At the rev-vdW-DF2 level, an ordered monolayer of the thiol C6H5F9S (R-SH → RS* + H*, R = 1H,1H,2H,2H-perfluorohexyl, H* on a surface anion) on bare rutile SnO2(110) (1.86 molecules per nm², 2 per cell) (remark: this kind of calculation missed its lab check; sensitive to the slab's thickness) shows a monolayer thickness (from the uncoated surface's top atom to the molecules', not counting H) of 6.0 Å. According to rev-vdW-DF2, an ordered monolayer of the carboxylic acid C7HF5O2 (R-COOH → RCOO* + H*, R = pentafluorophenyl, H* on a surface anion) on adsorbate-free anatase TiO<sub>2</sub>(101) (2.58 × 10¹⁴ molecules/cm², 1 per cell) (remark: this kind of calculation missed its lab check) has a monolayer thickness (from the uncoated surface's top atom to the molecules', not counting H) of 5.1 Å. According to rev-vdW-DF2, an ordered monolayer of the amine C4H11N (R-NH2 → RNH2*, R = butyl) on clean (10-10) facet of AlN (4.32 × 10¹⁴ molecules/cm², 2 per cell) (remark: this kind of calculation missed its lab check; protons moved, so the layer isn't quite the equation's product) has a monolayer thickness (from the uncoated surface's top atom to the molecules', not counting H) of 5.9 Å. At the rev-vdW-DF2 level, an ordered monolayer of the amine C18H39N (R-NH2 → RNH2*, R = octadecyl) on bare Pt(111) (3.75 molecules per nm², 1 per cell) (remark: this kind of calculation missed its lab check) shows a monolayer thickness (from the uncoated surface's top atom to the molecules', not counting H) of 17.2 Å. At the rev-vdW-DF2 level, an ordered monolayer of the carboxylic acid C11H5F17O2 (R-COOH → RCOO* + ½ H2, R = 1H,1H,2H,2H-perfluorodecyl) on pristine (110) facet of Cu (3.19 × 10¹⁴ molecules/cm², 2 per cell) (remark: this kind of calculation missed its lab check) shows a monolayer thickness (from the uncoated surface's top atom to the molecules', not counting H) of 13.9 Å. According to rev-vdW-DF2, an ordered monolayer of the phosphonic acid C11H23O3P (R-PO(OH)2 → RPO3H* + ½ H2, R = undec-10-enyl) on pristine (111) facet of Al (4.15 × 10¹⁴ molecules/cm², 2 per cell) (remark: this kind of calculation missed its lab check) has a monolayer thickness (from the uncoated surface's top atom to the molecules', not counting H) of 14.0 Å. At the rev-vdW-DF2 level, an ordered monolayer of the carboxylic acid C13H26O2 (R-COOH → RCOO* + ½ H2, R = dodecyl) on pristine (110) facet of Nb (4.34 × 10¹⁴ molecules/cm², 1 per cell) (remark: this kind of calculation missed its lab check; a carboxylate has bent over, and binds through its carbon too) shows a monolayer thickness (from the uncoated surface's top atom to the molecules', not counting H) of 14.0 Å. At the rev-vdW-DF2 level, an ordered monolayer of the aminosilane C11H19NSi (O-H* + R-SiMe2(NMe2) → O-SiMe2R* + HNMe2, R = benzyl) on hydroxylated (0001) surface of α-quartz SiO<sub>2</sub> (geminal silanols, 9.7 OH/nm²) (3.25 × 10¹⁴ molecules/cm², 2 per cell) (remark: this kind of calculation missed its lab check) shows a monolayer thickness (from the uncoated surface's top atom to the molecules', not counting H) of 6.6 Å. At the rev-vdW-DF2 level, an ordered monolayer of the carboxylic acid C9H18O2 (R-COOH → RCOO* + H*, R = octyl, H* on a surface anion) on pristine α-Al<sub>2</sub>O<sub>3</sub>(1-102) (4.11 × 10¹⁴ molecules/cm², 1 per cell) (remark: this kind of calculation missed its lab check) shows a monolayer thickness (from the uncoated surface's top atom to the molecules', not counting H) of 9.2 Å. According to rev-vdW-DF2, an ordered monolayer of the amine C4H11N (R-NH2 → RNH2*, R = butyl) on bare TiN(100) (3.74 molecules per nm², 1 per cell) (remark: this kind of calculation missed its lab check) has a monolayer thickness (from the uncoated surface's top atom to the molecules', not counting H) of 4.8 Å. According to rev-vdW-DF2, an ordered monolayer of the phosphonic acid C11H23O3P (R-PO(OH)2 → RPO3H* + ½ H2, R = undec-10-enyl) on pristine (111) facet of Ir (4.49 × 10¹⁴ molecules/cm², 2 per cell) (remark: this kind of calculation missed its lab check) has a monolayer thickness (from the uncoated surface's top atom to the molecules', not counting H) of 13.8 Å. According to rev-vdW-DF2, an ordered monolayer of the carboxylic acid C19H38O2 (R-COOH → RCOO* + H*, R = octadecyl, H* on a surface anion) on bare tetragonal SrTiO3(001), TiO2-ended (4.95 × 10¹⁴ molecules/cm², 3 per cell) (remark: this kind of calculation missed its lab check) has a monolayer thickness (from the uncoated surface's top atom to the molecules', not counting H) of 22.4 Å. At the rev-vdW-DF2 level, an ordered monolayer of the carboxylic acid C12H24O3 (R-COOH → RCOO* + ½ H2, R = 11-hydroxyundecyl) on bare Rh(111) (4.6 molecules per nm², 2 per cell) (remark: this kind of calculation missed its lab check) shows a monolayer thickness (from the uncoated surface's top atom to the molecules', not counting H) of 14.7 Å. At the rev-vdW-DF2 level, an ordered monolayer of the amine C12H27N (R-NH2 → RNH2*, R = dodecyl) on pristine (110) facet of Ta (4.35 × 10¹⁴ molecules/cm², 1 per cell) (remark: this kind of calculation missed its lab check) shows a monolayer thickness (from the uncoated surface's top atom to the molecules', not counting H) of 15.2 Å. At the rev-vdW-DF2 level, an ordered monolayer of the silanetriol C4H12O3Si (O-H* + R-Si(OH)3 → O-Si(OH)2R* + H2O, R = butyl) on hydroxylated (001) surface of monoclinic HfO<sub>2</sub>, with 7.6 bridging OH per square nanometre (3.79 × 10¹⁴ molecules/cm², 1 per cell) (remark: this kind of calculation missed its lab check; the silanes aren't cross-linked) shows a monolayer thickness (from the uncoated surface's top atom to the molecules', not counting H) of 5.4 Å. At the rev-vdW-DF2 level, an ordered monolayer of the carboxylic acid C11H5F17O2 (R-COOH → RCOO* + H*, R = 1H,1H,2H,2H-perfluorodecyl, H* on a surface anion) on clean wz-ZnO(10-10) surface (2.39 × 10¹⁴ molecules/cm², 2 per cell) (remark: this kind of calculation missed its lab check) shows a monolayer thickness (from the uncoated surface's top atom to the molecules', not counting H) of 10.3 Å. At the rev-vdW-DF2 level, an ordered monolayer of the carboxylic acid C7H5F9O2 (R-COOH → RCOO* + ½ H2, R = 1H,1H,2H,2H-perfluorohexyl) on clean (110) facet of NiAl (2.47 × 10¹⁴ molecules/cm², 2 per cell) (remark: this kind of calculation missed its lab check) shows a monolayer thickness (from the uncoated surface's top atom to the molecules', not counting H) of 8.5 Å. At the rev-vdW-DF2 level, an ordered monolayer of the carboxylic acid C19H38O2 (R-COOH → RCOO* + ½ H2, R = octadecyl) on bare Co(0001) (5.44 molecules per nm², 2 per cell) (remark: this kind of calculation missed its lab check) shows a monolayer thickness (from the uncoated surface's top atom to the molecules', not counting H) of 23.7 Å. According to rev-vdW-DF2, an ordered monolayer of the aminosilane C10H17NSi (O-H* + R-SiMe2(NMe2) → O-SiMe2R* + HNMe2, R = phenyl) on Si(111), with one OH on each top Si atom (2.61 molecules per nm², 2 per cell) (remark: this kind of calculation missed its lab check) has a monolayer thickness (from the uncoated surface's top atom to the molecules', not counting H) of 4.9 Å. According to rev-vdW-DF2, an ordered monolayer of the carboxylic acid C12H22O2 (R-COOH → RCOO* + H*, R = undec-10-enyl, H* on a surface anion) on bare GaN(10-10) (3.04 molecules per nm², 1 per cell) (remark: this kind of calculation missed its lab check) has a monolayer thickness (from the uncoated surface's top atom to the molecules', not counting H) of 10.0 Å. According to rev-vdW-DF2, an ordered monolayer of the thiol C8H18S (R-SH → RS* + ½ H2, R = octyl) on clean (110) facet of RuAl (3.99 × 10¹⁴ molecules/cm², 1 per cell) (remark: this kind of calculation missed its lab check; r2SCAN+rVV10's magnetism here may be an artefact) has a monolayer thickness (from the uncoated surface's top atom to the molecules', not counting H) of 9.3 Å. At the rev-vdW-DF2 level, an ordered monolayer of the carboxylic acid C7HF5O2 (R-COOH → RCOO* + ½ H2, R = pentafluorophenyl) on pristine (110) facet of W (3.54 × 10¹⁴ molecules/cm², 2 per cell) (remark: this kind of calculation missed its lab check; a carboxylate has bent over, and binds through its carbon too) shows a monolayer thickness (from the uncoated surface's top atom to the molecules', not counting H) of 7.7 Å. At the rev-vdW-DF2 level, an ordered monolayer of the alcohol C8H18O (R-OH → RO* + H*, R = octyl, H* on a surface anion) on bare hexagonal La2O3(0001) (4.99 molecules per nm², 2 per cell) (remark: this kind of calculation missed its lab check; includes a rearrangement of the surface) shows a monolayer thickness (from the uncoated surface's top atom to the molecules', not counting H) of 8.8 Å. According to rev-vdW-DF2, an ordered monolayer of the thiol C12H26S (R-SH → RS* + ½ H2, R = dodecyl) on pristine (0001) facet of Re (5.08 × 10¹⁴ molecules/cm², 1 per cell) (remark: this kind of calculation missed its lab check) has a monolayer thickness (from the uncoated surface's top atom to the molecules', not counting H) of 15.7 Å.